First-principles data

1. the gas-phase reaction HfCp2Cl2 + cyclo[OSiH2OSiH2] → Hf(OSiH2OSiH2Cl)Cp2Cl, second reactant: a molecular model of a siloxane ring of two Si; surface modeled: silica: ωB97X-D3(BJ) Hirshfeld charge on the Hf in the product 0.58 e, Hirshfeld charge on the Si at the reaction site in the product 0.43 e
2. uncovered (111) face of rhodium, O atom (in MoO2; bonded to Mo) of the adsorbed product of the step MoO2Cl* → MoO2* + Cl* (earlier: MoO2Cl2 dissociates at its bond to Cl), adsorption density 1.01 nm⁻²: PBEsol ΔSCF on r2SCAN+rVV10 geometries (remark: not checked against measurements; the product may have lower forms) core-level O 1s binding-energy shift (relative to O bonded to Mo in gaseous MoO2Cl2, after adding the adsorbate-free surface's work function) -4.01 eV
3. amorphous InGaZnO_x (In/Ga/Zn molar ratio 3/2/1), In atom (bonded to 6 O; 3.77 Å from the defect) at an O vacancy (charge 0; the missing O was bonded to 2 In and 2 Ga; nearest metals In at 1.9 Å, Ga at 2.2 Å, In at 2.3 Å, Ga at 2.4 Å and In at 2.9 Å): LAK on r2SCAN geometries (remark: such values missed their lab check, which had only other elements; a learned potential made the glass) quadrupole coupling C_Q of ¹¹⁵In 250 MHz
4. tetragonal Ru2Al3 (No. 139), Ti_Ru center: r2SCAN meta-GGA relaxation volume (245-site supercell) 5.7 Å³, distance from the defect atom to the nearest Ru atom 2.53 Å, displacement of the Ti defect atom from the center of its site 0.26 Å